Formula  Symmetry  Method  Result
Fr2NaAsBr6  Fm-3m  r²SCAN+rVV10  first-neighbor distance r(As–Br) 2.65 Å; first-neighbor distance r(Na–Br) 2.88 Å; first-neighbor distance r(Fr–Br) 3.91 Å
CsBe2UCl8  R-3  r²SCAN+U  first-neighbor distance r(Be–Cl) 1.93 Å; first-neighbor distance r(U–Cl) 2.79 Å; first-neighbor distance r(Cs–Cl) 3.67 Å
KMgFe2Cl8 (potassium magnesium iron chloride)  #12  r²SCAN+U+rVV10  first-neighbor distance r(Fe–Cl) 2.21 Å; first-neighbor distance r(Mg–Cl) 2.47 Å; first-neighbor distance r(K–Cl) 3.16 Å
CuFeIrO6  C2/c  r²SCAN+U  first-neighbor distance r(Fe–O) 1.88 Å; first-neighbor distance r(Ir–O) 1.91 Å; first-neighbor distance r(Cu–O) 1.94 Å
Sc2HfZr  Pmm2  r2SCAN  first-neighbor distance r(Sc–Zr) 3.08 Å; first-neighbor distance r(Sc–Hf) 3.12 Å
Mg-Ir-Al compound MgIr2Al2  #127  r2SCAN  first-neighbor distance r(Ir–Al) 2.54 Å; first-neighbor distance r(Mg–Ir) 2.74 Å
Rb3B6O10Br  R3m  r2SCAN  first-neighbor distance r(B–O) 1.36 Å; first-neighbor distance r(Rb–O) 2.88 Å; first-neighbor distance r(Rb–Br) 3.37 Å
KLaAu2Sb2 (potassium lanthanum gold antimonide)  #164  r²SCAN+rVV10  first-neighbor distance r(Au–Sb) 2.71 Å; first-neighbor distance r(La–Au) 3.33 Å; first-neighbor distance r(K–Sb) 3.64 Å
Sn5PSe4  #139  r²SCAN+rVV10  first-neighbor distance r(Sn–P) 2.75 Å; first-neighbor distance r(Sn–Se) 2.92 Å
Ca-Rh-Ag compound Ca4RhAg  #123  r2SCAN  first-neighbor distance r(Ca–Rh) 3.00 Å; first-neighbor distance r(Ca–Ag) 3.14 Å
LiUAsN  #129  r2SCAN  first-neighbor distance r(U–N) 2.25 Å; first-neighbor distance r(Li–As) 2.56 Å
TaNbNi2B2  Amm2  r2SCAN  shortest B–B bond length 1.79 Å; first-neighbor distance r(Ni–B) 2.23 Å; first-neighbor distance r(Nb–B) 2.39 Å; first-neighbor distance r(Ta–B) 2.39 Å
V8CrMn2  C2/m  r2SCAN  first-neighbor distance r(V–Cr) 2.50 Å; shortest V–V bond length 2.52 Å; first-neighbor distance r(V–Mn) 2.53 Å
MgFe4Rh5  P4/mmm  r2SCAN  first-neighbor distance r(Fe–Rh) 2.54 Å; first-neighbor distance r(Mg–Rh) 2.71 Å
CaGdAgF6 (calcium gadolinium silver fluoride)  #174  r2SCAN  first-neighbor distance r(Ag–F) 2.32 Å; first-neighbor distance r(Gd–F) 2.33 Å; first-neighbor distance r(Ca–F) 2.37 Å
CaPtGeO6  #163  r2SCAN  first-neighbor distance r(Ge–O) 1.89 Å; first-neighbor distance r(Pt–O) 1.95 Å; first-neighbor distance r(Ca–O) 2.36 Å